First-principles data

An O atom (neighbours Zn at 1.94 Å (which has 5 O), Zn at 1.99 Å (4 O), Zn at 2.00 Å (4 O), Zn at 2.01 Å (4 O)) in amorphous In-Zn-O with In:Zn = 1:3 (pristine structure from quench run 3) was studied in r2SCAN ΔSCF (remark: not checked against measurements; a learned potential made the glass), where its O 1s core-level binding energy shift relative to the O average in the defect-free film equals 0.39 eV.